Ca2YAu2AgIn3 [Amm2], (010) surface, 20.3 Å film
functional: r²SCAN
specific surface energy: 0.99 J/m^2